DFT results

an ordinary bond between two Si atoms with extra Cl close to where SiO2 meets the (001) face of silicon (interface model 2) (1.9 Å from interface 1 on the Si side) was studied in HSE06 hybrid DFT (remark: one site in one model; the passivant doesn't stay bonded at the defect; the defect moves or rebonds away from this site; includes a wider rearrangement of the stack; this method missed its lab check), where its transition level above valence band of Si (+1/-1) equals 0.53 eV. the gas-phase dissociation AlH2Ph → AlH2 + Ph was studied in B2GP-PLYP-D3(BJ)//ωB97X-D3(BJ) (remark: not checked against measurements), where its bond dissociation energy at 0 K equals 4.01 eV. Within PBE0-D3(BJ)//ωB97X-D3(BJ), the gas-phase dissociative electron attachment e⁻ + InHF2 → InF2 + H⁻ (remark: not checked against measurements) is found to have a thermochemical threshold energy at 0 K of 2.19 eV. The reaction RuCp2 → C10H9Ru* + H* (by C-H scission; RuCp2 = bis(cyclopentadienyl)ruthenium) on bare Pt(111) (1.07 nm² cell) was studied in r2SCAN+rVV10 (remark: this method missed its lab check on barriers; a higher saddle may lie on the way; crowded by its periodic images; its electronic state is in doubt; the adsorbed molecule has a nearly broken bond), where its activation barrier (from the adsorbed state) equals 0.81 eV. Within r2SCAN-D4//ωB97X-D3(BJ), gaseous TaF2(NH2) (name: amidodifluorotantalum) (remark: not checked against measurements) is found to have a vertical ionization energy of 6.97 eV, an adiabatic ionization energy of 6.88 eV, an adiabatic electron affinity of 0.61 eV and an anion vertical detachment energy of 0.70 eV. Within HSE06 hybrid DFT, V_O with added F near the a-Al2O3/a-InGaZnO4 interface (2.4 Å into the a-InGaZnO4 from interface 1) (remark: one site in one model; a nearby site is lower; a lower state of another sort isn't counted; a lower structure may be missing; not checked against measurements) is found to have a passivation reaction energy (negative if exothermic) exchanging atoms with F2 molecules (Fermi level at mid-gap of amorphous InGaZnO4) of -3.53 eV and a passivation reaction energy (negative if exothermic) from HF, releasing 1/2 H2 (Fermi level at mid-gap of amorphous InGaZnO4) of -0.63 eV. Within PBEsol on r2SCAN+rVV10 geometries, Ce in place of Al at the 180° domain wall on (11-20) in wurtzite AlN (the armchair inversion boundary, charge +1, one defect per 107 Å² of wall, wall moving held flat) (remark: not checked against measurements; uncorrected for its images' field, which can attract the wall) is found to have a barrier for the wall to step through the defect (easier direction) of 1.456 eV, a barrier for the wall to step through the defect (harder direction) of 1.457 eV, a highest overall climb for the wall to pass the defect (easier direction) of 1.991 eV and a highest overall climb for the wall to pass the defect (harder direction) of 2.039 eV. thermal ALD of CoAl on Al/Co-terminated CoAl(110) from CoH(PF3)4, then AlCl3, then H2 (doses: 10 Pa for 2 s then 100 Pa for 10 s then 100 Pa for 10 s, with 5 s purges) was studied in a mean-field microkinetic model on RPBE//rev-vdW-DF2 (worse than guessing on published processes) (remark: this model missed its lab check; growth from the precursor alone may be false; no growth of CoAl; that may be false, as this functional puts deposition too far uphill), where its net Al growth per cycle (100 °C) equals 0.00 atoms/nm², its net Co growth per cycle (100 °C) equals 0.00 atoms/nm², its net Al growth per cycle (200 °C) equals 0.00 atoms/nm², its net Co growth per cycle (200 °C) equals 0.00 atoms/nm², its net Al growth per cycle (300 °C) equals 0.00 atoms/nm² and its net Co growth per cycle (300 °C) equals 0.00 atoms/nm².